Simulation summary

AMSET without the carriers' screening of phonons (r2SCAN's bands fitted to HSE06's, with spin-orbit coupling) predicts that Cu$_2$BeGeS$_4$ in I$\bar{4}$2m, #121 has an electron mobility at n = 10¹⁹ cm⁻³ and 600 K (AMSET) of 37 cm²/Vs. DFT-r2SCAN predicts that V$_6$CoNi in Pm$\bar{3}$, #200 has a bulk modulus B of 222 GPa. DFT-r2SCAN gives ZnHfN2 in P3m1 (temperature: 600, carriers: electrons, doping: 19) a second-best-axis μ$_n$ at 600 K computed with AMSET of 10 cm²/Vs, a Fröhlich scattering fraction for electrons in the impurity-free crystal at 600 K of 86 %, an intrinsic electron–polar-phonon scattering rate at 600 K of 182.2 per ps, an electron mobility at n = 10¹⁹ cm⁻³ and 600 K (AMSET) of 7 cm²/Vs, an n-type electrical conductivity from AMSET at a carrier density of 10¹⁹ cm⁻³ and T = 600 K of 11 S/cm and an AMSET-calculated best-axis power factor (PF) at 600 K, maximized over electron concentration of 34.5 μW/(cm K²). linear response in r2SCAN predicts that LaYIn6 in P4/mmm has a λ$_e$-ph of 0.51. DFT-r2SCAN gives LiFe$_6$Ge$_6$ in P6/mmm, #191 a shear modulus μ of 80 GPa and a Young's modulus (Y) of 199 GPa. DFT-r2SCAN predicts that Al$_2$V$_4$O$_9$ in P$\bar{3}$c1, #165 has a shear modulus μ of 118 GPa and a Young's modulus (Y) of 302 GPa. r2SCAN+rVV10 predicts that BaCuSn$_2$(131) surface in Cmcm, #63 has an E$_{vac}$ − E$_F$ of 3.44 eV. DFT-r2SCAN gives CdZnTeSe in R3m, #160 an a-axis lattice thermal conductivity at 300 K (r2SCAN, phonon BTE) of 7.25 W/m-K, a κ$_{ph}$(300 K) parallel to b from the Peierls–Boltzmann equation at the r²SCAN level of 7.25 W/m-K, a κ$_L$ along c at 300 K (r2SCAN-BTE) of 6.41 W/m-K, a phonon mean free path at which the normalized cumulative κ$_L$ reaches 0.5 (BTE with r2SCAN, T = 300 K) of 104.4 nm, a directionally averaged lattice thermal conductivity κ$_l$ at 300 K for a monoisotopic composition (Peierls–Boltzmann equation, r2SCAN) of 7.11 W/m-K and a r2SCAN BTE 4ph share of heat-carrying phonon scattering at T = 300 K of 18.6 %. PBE0 predicts that RaCaDy$_4$O$_8$ in Pmc2$_1$, #26 (remark: 4f levels left out) has a calculated band gap of 5.78 eV. DFT-r2SCAN predicts that Pb$_7$SiO$_{16}$ in Immm, #71 has a calculated band gap of 0.00 eV. DFT-PBEsol predicts that Sc$_5$Ge$_4$(101) surface in Pnma, #62 has an E$_{vac}$ − E$_F$ of 4.03 eV. an optimally tuned hybrid with spin-orbit coupling predicts that BaWN$_3$ in P2$_1$/c, #14 has a calculated band gap of 2.25 eV. DFT-r2SCAN predicts that ZnGaPS in R3m, #160 has an E$_{form}$ of -0.73 eV per atom. DFT-HSE06 gives Si$_2$BP in I$\bar{4}$2d, #122 a calculated smallest valence-to-conduction band separation at the same k-point of 0.94 eV. Slack's formula on r2SCAN's elastic constants predicts that K$_2$SiN$_2$ in Ibam, #72 has a κ$_L$ (Slack, 300 K) of 1.5 W/m-K. DFT-r2SCAN predicts that Ti3SnO8 in P2 has an a-axis lattice thermal conductivity at 300 K (r2SCAN, phonon BTE) of 8.16 W/m-K, a κ$_{ph}$(300 K) parallel to b from the Peierls–Boltzmann equation at the r²SCAN level of 5.64 W/m-K, a κ$_L$ along c at 300 K (r2SCAN-BTE) of 9.50 W/m-K, a phonon mean free path at which the normalized cumulative κ$_L$ reaches 0.5 (BTE with r2SCAN, T = 300 K) of 39.5 nm, a directionally averaged lattice thermal conductivity κ$_l$ at 300 K for a monoisotopic composition (Peierls–Boltzmann equation, r2SCAN) of 7.83 W/m-K and a r2SCAN BTE 4ph share of heat-carrying phonon scattering at T = 300 K of 4.0 %. DFT-r2SCAN gives Ba$_4$GaO(021) surface in Cmcm, #63 an E$_{vac}$ − E$_F$ of 2.26 eV. DFT-r2SCAN predicts that Sc$_4$Ni$_2$In$_5$ in P2/m, #10 has a minimum over directions of the r2SCAN phonon-limited resistivity ρ at 300 K of 18.65 micro-ohm cm. r2SCAN+U gives Cu2CoSiO5 in C2/m a magnetic moment of 0.00 μB per atom. Meep, on r2SCAN with the gap of HSE06 predicts that CdAsP in I2$_1$2$_1$2$_1$, #24 has a WGP extinction ratio at λ = 193 nm of 19.5 dB and a wire grid polariser transmission at 193 nm of 31 %. DFT-r2SCAN gives Sc4Pd3Cu in P4/mmm a volumetric mass density of 6.62 g/cc, a decomposition energy (negative if stable) of -1 meV per atom, a cohesion energy of 4.79 eV per atom and a N(E$_F$) of 0.58 per eV per atom. r2SCAN+U predicts that Cu$_6$Mn$_9$O$_{20}$ in Cm, #8 has a calculated smallest valence-to-conduction band separation at the same k-point of 0.35 eV. DFT-HSE06 gives GaSiO$_3$ in P$\bar{3}$1m, #162 a calculated band gap of 5.52 eV. r2SCAN's bands fitted to HSE06's (with spin-orbit coupling) gives Bi$_3$GaS$_6$ in Cmc2$_1$, #36 an E$_g$ used (HSE06+SOC) of 1.52 eV. r2SCAN+rVV10 predicts that Sn2TeS2 in Ama2 (remark: without scattering by electrons; metallic, and in good metals electrons carry most of the heat; the lattice part leaves out scattering by electrons, so may be too high) has an a-axis lattice thermal conductivity at 300 K (r2SCAN, phonon BTE) of 0.86 W/m-K, a κ$_{ph}$(300 K) parallel to b from the Peierls–Boltzmann equation at the r²SCAN level of 0.48 W/m-K, a κ$_L$ along c at 300 K (r2SCAN-BTE) of 0.51 W/m-K, a directionally averaged lattice thermal conductivity κ$_l$ at 300 K for a monoisotopic composition (Peierls–Boltzmann equation, r2SCAN) of 0.62 W/m-K and a lattice thermal conductivity along the most conductive direction at 300 K (BTE, r2SCAN) of 0.86 W/m-K. TASK gives AgCd2AlSe4 in Pmn21 a calculated E$_g$^dir − E$_g$ (TASK) of 0.00 eV. DFT-r2SCAN gives Co$_2$NiGe$_2$ in Pmma, #51 a magnetic moment of 0.15 μB per atom. DFT-r2SCAN predicts that Y2Sc2Ga2O in I4/mmm has a phonon mean free path at which the normalized cumulative κ$_L$ reaches 0.5 (BTE with r2SCAN, T = 300 K) of 41.4 nm and a r2SCAN BTE 4ph share of heat-carrying phonon scattering at T = 300 K of 9.0 %. r2SCAN+U gives NbV2O6 in P1 a shear modulus μ of 73 GPa and a Young's modulus (Y) of 187 GPa. r2SCAN+rVV10 gives Ga$_2$Si$_2$O$_7$ in P2$_1$/c, #14 a volumetric mass density of 4.28 g/cc, a decomposition energy (negative if stable) of 27 meV per atom and a cohesion energy of 5.82 eV per atom. PBE0 predicts that Sr$_2$Al$_6$O$_{11}$ in Pnnm, #58 has an E$_{form}$ of -3.19 eV per atom. DFT-r2SCAN predicts that SmAuSb$_2$(001) surface in P4/nmm, #129 has a specific surface energy of 0.81 J/m^2.